- SiH<sub>3</sub>SiH<sub>2</sub> on Mo(110) with 2.7 preadsorbed N(CH<sub>3</sub>)<sub>2</sub> per nm², lateral cell area: 1.12 nm²: rev-vdW-DF2 (remark: the layer rearranges into a higher form than its reference, and a lower one may exist; an adsorbate has partly split; an adsorbed state may be short-lived) net Bader charge on the adsorbate -1.04 e, work function change on adsorption 0.12 eV, highest harmonic wavenumber of the adsorbate 2092 cm-1
- AlMe2Cl adsorbed on 4H-SiC(0001), with one OH on each top Si atom, adsorbed without dissociation, 1.02/nm²: r2SCAN+rVV10 (remark: an idealized termination) net Bader charge on the adsorbate 0.07 e, vacuum level shift on adsorption 0.90 eV
- CH<sub>3</sub>C(CH<sub>3</sub>)CH<sub>3</sub> on Ru(10-11): rev-vdW-DF2 net Bader charge on the adsorbate -0.18 e, work function change on adsorption (one adsorbate per 0.93 nm²) -0.73 eV, highest harmonic wavenumber of the adsorbate 3010 cm-1
- pyridine adsorbed on bare GaN(10-10), adsorbed without dissociation, 1.01/nm²: r2SCAN+rVV10 net Bader charge on the adsorbate 0.09 e, vacuum level shift on adsorption -1.64 eV
- Co(CH<sub>2</sub>CHCH)(CO)<sub>3</sub> on Co/Si-terminated CoSi(100) with 3.8 preadsorbed CO per nm², lateral cell area: 1.56 nm²: rev-vdW-DF2 net Bader charge on the adsorbate -0.70 e, work function change on adsorption -0.01 eV, highest harmonic wavenumber of the adsorbate 3143 cm-1
- HfCp2Cl2 adsorbed on amorphous SiO2 with 4.1 OH per nm², adsorbed without dissociation, 0.69/nm²: r2SCAN+rVV10 (remark: one small patch, and a learned potential made the glass; the surface is metastable, as it has a lower form) net Bader charge on the adsorbate 0.07 e, vacuum level shift on adsorption -0.11 eV
- O(ads) on Ir(111): rev-vdW-DF2 net Bader charge on the adsorbate -0.77 e, work function change on adsorption (one adsorbate per 1.03 nm²) 0.06 eV, highest harmonic wavenumber of the adsorbate 492 cm-1
- acetone adsorbed on bare Rh(111), adsorbed without dissociation, 1.01/nm²: r2SCAN+rVV10 net Bader charge on the adsorbate -0.43 e, work function change on adsorption -0.57 eV
- HCN/Cu(111), clean surface, adsorbed without dissociation, 1.14/nm²: r2SCAN+rVV10 net Bader charge on the adsorbate -0.73 e, work function change on adsorption -0.34 eV
- Ti(HCl)NCl<sub>3</sub> adsorbed on the N/Ti-terminated TiN(100) surface: rev-vdW-DF2 (remark: some starts fell apart, so it may be short-lived) net Bader charge on the adsorbate -1.32 e, work function change on adsorption (one adsorbate per 1.07 nm²) 1.18 eV, highest harmonic wavenumber of the adsorbate 2682 cm-1
- CH<sub>4</sub> on the 2×1 reconstructed Si(100) surface terminated by one H per dimer atom, adsorbed without dissociation, 0.85/nm²: r2SCAN+rVV10 net Bader charge on the adsorbate -0.01 e, vacuum level shift on adsorption -0.04 eV
- SiF<sub>3</sub> adsorbed on the Si-terminated C54 TiSi<sub>2</sub>(111) surface: rev-vdW-DF2 net Bader charge on the adsorbate -0.46 e, work function change on adsorption (one adsorbate per 1.36 nm²) 0.67 eV, highest harmonic wavenumber of the adsorbate 825 cm-1